Compound, Symmetry, System, Functional, Remark, Result
ZrB2, P6/mmm, "AlB2-type structure, in shear on (0001) along [1-100], other stresses relaxed", DFT-PBEsol, the same calculation in r2SCAN missed its lab check; in r2SCAN an instability sets in before the peak, theoretical shear strength at the first true-stress peak 43.9 GPa
cubic iridium (Ir), Fm-3m, "[11-2] shear on (111) at fixed hydrostatic p = 8 GPa, other σij relaxed, σ and ε taken with respect to the unsheared state at p", DFT (r2SCAN), not checked against measurements; in r2SCAN an instability sets in before the peak, theoretical shear strength at the first true-stress peak 21.6 GPa; γ_eng at τ_peak 15.2 %
Si, Fd-3m, "ordered alloy with B on 1 of 32 Si sites, neutral Si31B cell of symmetry I-43m, in shear on (111) along [11-2], other stresses relaxed", DFT (r2SCAN), not checked against measurements; earlier instabilities weren't tested, theoretical shear strength at the first true-stress peak 9.47 GPa; γ_eng at τ_peak 31.5 %; ideal shear strength change (τ_alloy − τ_host)/τ_host 0.1 %
Al2O3, R-3c, "corundum-type structure, in shear on (0001) along [1-100], other stresses relaxed", HSE06 on r²SCAN geometries, the same calculation in r2SCAN missed its lab check, estimated ideal shear strength (ISS) at the peak strain from r2SCAN 17.0 GPa
Cu, Fm-3m, "in shear on (111) along [11-2], other stresses relaxed", DFT (r2SCAN), this method missed its lab check, theoretical shear strength at the first true-stress peak 2.35 GPa; ratio of ideal shear strength to shear modulus 0.062
aluminum nitride (AlN), P63mc, "ordered substitutional alloy with Ga occupying 1/2 of the Al sites, wurtzite, charge-neutral AlGaN2 cell, space group P3m1, Ga occupying entire (0001) planes, (10-10)[-12-10] shear with all other stress components relaxed", RPBE, not checked against measurements; earlier instabilities weren't tested, theoretical shear strength at the first true-stress peak 18.7 GPa; γ_eng at τ_peak 26.3 %; ideal shear strength change (τ_alloy − τ_host)/τ_host 4.0 %
Nb, Im-3m, "in shear on (123) along [11-1], other stresses relaxed", DFT-PBEsol, the same calculation in r2SCAN missed its lab check, theoretical shear strength at the first true-stress peak 9.99 GPa
hexagonal gallium(III) nitride (GaN), P63mc, "wurtzite-type, sheared along [1-100] on (0001) with the remaining stresses relaxed to zero", HSE06 on r²SCAN geometries, the same calculation in r2SCAN missed its lab check, estimated ideal shear strength (ISS) at the peak strain from r2SCAN 21.9 GPa
gallium(III) arsenide (GaAs), F-43m, "ordered substitutional alloy with C occupying 1/8 of the Ga sites, charge-neutral Ga7CAs8 cell with F-43m symmetry, sheared on the (111) plane in the [11-2] direction, remaining stresses relaxed to zero", DFT-PBEsol, not checked against measurements; earlier instabilities weren't tested, theoretical shear strength at the first true-stress peak 3.87 GPa; γ_eng at τ_peak 24.5 %; ideal shear strength change (τ_alloy − τ_host)/τ_host -23.2 %
cubic silicon carbide (SiC), F-43m, pure shear stress on the (111) plane in the [-1-12] direction, DFT (r2SCAN), this method missed its lab check, theoretical shear strength at the first true-stress peak 54.5 GPa; ratio of ideal shear strength to shear modulus 0.327
tetragonal tungsten disilicide (WSi2), I4/mmm, "C11b structure, (110)[1-11] shear, all other stress components relaxed", DFT (r2SCAN), this method missed its lab check, theoretical shear strength at the first true-stress peak 30.7 GPa; ratio of ideal shear strength to shear modulus 0.149
TiN, Fm-3m, "in shear on (001) along [100], other stresses relaxed", DFT-PBEsol, the same calculation in r2SCAN missed its lab check, theoretical shear strength at the first true-stress peak 40.0 GPa